Calculated properties

- trigonal PdNi3GeSi (P3m1): PBEsol calculated band gap 0.00 eV